Simulation summary

* gaseous Al2(NMe2)4(Me)2 in the saturated vapor over solid Al2(NMe2)4(Me)2, disordered molecular solid treated as ordered, P21/c symmetry, primitive cell of 4 formula units, packing assumed from the corresponding gallium compound: rev-vdW-DF2 (remark: this method missed its lab check on differences between like compounds; melting and decomposition are ignored; this method overstates metal-organics' vapor pressures, on average over tenfold; this functional's sublimation energies depend on the pseudopotentials) mole fraction at the temperature giving a vapor pressure of 1 Torr 1
* ZnMgO2 (Pmc2_1), Cu_i defect, atomically ordered alloy: r2SCAN with HSE06 band edges (remark: a lower state may be missing; an unsure finite-size correction; such peaks were too low in GaN) E_em (radiative e⁻ capture, initial charge +2) 1.50 eV
* bare Ti(0001) substrate, ordered monolayer of the thiol C6H6S (R-SH → RS* + ½ H2, R = phenyl), Γ = 3.37 molecules nm⁻², 1/cell: rev-vdW-DF2 (remark: not checked against measurements; r2SCAN+rVV10's magnetism here may be an artefact; a ring has leant over, and binds through its carbons; without spin, though the layer may be magnetic) monolayer formation energy per molecule from the uncoated substrate and the vapor (negative values favorable) -3.68 eV, energy change per unit area on reaction of the gas with the uncoated surface (negative if energy is released) -12.4 eV/nm²
* Ni substituting for Si at the Σ5 (310)[001] symmetric tilt grain boundary in fluorite CoSi2, 1.12 solute atoms per nm²: PBEsol + Landauer transport (remark: the same calculation in r2SCAN missed its lab check on pure metals' clean boundaries; a lower structure may exist; may not be converged) change in specific resistance relative to the clean grain boundary -0.12 fΩ m², RA product 2.10 fΩ m², ⟨R⟩, average electron reflection probability 63.0 %, conductance per area from the Landauer formula 0.2994 ×10¹⁵ S/m²
* reaction W(C6H6)2(g) + 15/2 O2(g) → W(s) + C6H6(g) + 6 CO2(g) + 3 H2O(g): RPBE//rev-vdW-DF2 (remark: this method missed its lab check, putting depositions too far uphill) reaction energy without zero-point or thermal corrections -33.18 eV, Δ_rG at 200 °C, p_i = 1 bar for every gas -33.90 eV, Δ_rG at 300 °C, p_i = 1 bar for every gas -34.10 eV, Δ_rG at 400 °C, p_i = 1 bar for every gas -34.31 eV
* gaseous InMeF, name: fluoro(methyl)indium: binary-encounter-Bethe (BEB) theory on G0W0 levels//ωB97X-D3(BJ) (remark: this method missed its lab check) peak value of the total electron ionisation cross-section Q_ion 8.80 Å²
* molybdenum phosphide (P-6m2), N_i diffusion, highest TS for 3D diffusion, N coordination: 1 P + 1 Mo, off-lattice host P: r2SCAN N Bader charge -1.67 e, N Bader volume 10.1 Å3
* the gas-phase dissociative electron attachment e⁻ + MgCp2(NH3) → MgCp(NH3)⁻ (as loosely held pieces) + Cp: ωB97M-V//ωB97X-D3(BJ) (remark: not checked against measurements) thermochemical threshold E_th(0 K) 2.61 eV
* As dangling bond (backed by two Ga) with added F near the interface of Al2O3 on As-terminated GaAs(001), 0.7 Å beneath the top (001) surface of GaAs, As-terminated, in contact with Al2O3, interface 1: HSE06 (remark: one site in one model; the site was built around H, so may be tight; a lower structure may be missing; the passivant doesn't stay bonded at the defect; the defect moves or rebonds away from this site; not checked against measurements) fluorine binding energy (positive when bound, relative to the free atom) for a charge-conserving reaction at q = 0 5.84 eV, binding energy (BE) relative to gas-phase atomic F (E_F − E_VBM = 0 in GaAs, positive means bound) 4.79 eV, F binding energy relative to the gas-phase atom (positive when bound, E_F midway between the VBM and CBM of GaAs) 5.41 eV, energy gain on capture of a neutral F atom from vacuum (Fermi level at the GaAs conduction-band minimum, positive if exothermic) 5.26 eV
* theta-alumina, (N_O + F_O) complex, charge +1, spin 1/2, on the O site with 3 Al at a mean 1.83 Å and the O site with 3 Al at a mean 1.79 Å, about C1 symmetry, nucleus: Al with 3 O at 1.75 to 1.79 Å and 1 N at 1.84 Å, 1.84 Å from the atom with the most spin: r2SCAN on HSE06 geometries (remark: the isotropic part lacks core polarization) a_iso(²⁷Al) -34.7 MHz, b(²⁷Al) = (A_∥ − A_iso)/2 0.65 MHz
* cubic yttrium oxide (Ia-3), Au_i defect, in the lowest-energy configuration along its migration path: PBEsol (remark: not checked against measurements) lowest eigenvalue of the elastic dipole tensor in charge state +1, with the Fermi level at the VBM (positive for lattice expansion) 7.1 eV, intermediate principal value of the force dipole tensor (elastic dipole, positive for dilation of the crystal) in the +1 charge state, E_F at the valence band top 15.7 eV, largest principal elastic dipole component, q = +1, Fermi level referenced to and set at the VBM (positive sign for lattice dilation) 19.7 eV
* monoclinic zirconia, Pt_Zr defect, net spin moment: 2 μB for charge +2, 1 μB for charge +1: DD-r2SCAN (remark: the same atoms are lower as another defect; the carrier changes its orbital on the way; the host also self-traps holes; such barriers missed their lab check, and real ones can be far lower) Marcus barrier height for hole trapping at the defect with charge +1 0.01 eV
* TiCl4(ads) → TiCl3(ads) + Cl(ads) on Al3Ti(110) (Al termination, Ti precoverage 17.9 nm⁻²), in-plane cell area 1.4 nm²: harmonic transition-state theory on r2SCAN+rVV10//rev-vdW-DF2 (remark: the same calculation in rev-vdW-DF2 missed its lab check on clean surfaces' barriers; the surface itself rearranges; the program warned about an electronic state; it may split as it lands; may be too fast, as any rise to the separated fragments isn't counted) log₁₀ of the forward rate constant k_f (s⁻¹) at 200 °C 12.0, log₁₀ of the forward rate constant k_f (s⁻¹) at 300 °C 12.1, log₁₀ of the forward rate constant k_f (s⁻¹) at 400 °C 12.1
* F_O in amorphous In-Ga-Zn-O (In:Ga:Zn = 5:1:3), O site coordinated by one Ga (1.92 Å), one Zn (2.14 Å) and two In (2.26, 2.28 Å) in the pristine host: HSE06 (relaxed in HSE06) (remark: a learned potential made the glass; not checked against measurements; one site in one model; one of its charges may have a lower form) (1+/1-) CTL below the CBM -0.87 eV
* Ni(dmap)2 adsorbed on Ni/Si-terminated NiSi(111) precovered with 2.6 Si per nm², 1.54 nm² cell, dmap: 1-dimethylamino-2-propoxide: rev-vdW-DF2 (remark: this method missed its lab check on clean surfaces; an adsorbed state may be short-lived; the clean surface was searched harder than the layer; it binds differently on the clean surface) change in E_ads with respect to the pristine surface (positive = less strongly bound) 2.87 eV
* amorphous phase of In-Ga-Zn-O with 1:4:1 cation stoichiometry, O atom (bonded to 1 In, 1 Ga and 1 Zn; 2.35 Å from the defect) at an O vacancy holding one H (charge -1; as H on metal; the missing O was bonded to 1 In, 1 Ga and 1 Zn; nearest metals Ga at 1.5 Å, In at 1.8 Å, Zn at 2.3 Å, In at 3.4 Å and Ga at 3.6 Å): LAK on r2SCAN geometries (remark: such values missed their lab check; a learned potential made the glass; metals trap two of the electrons, and in HSE06 such forms are almost never as stable as charge +1) ¹⁷O quadrupole coupling constant (C_Q) 4.52 MHz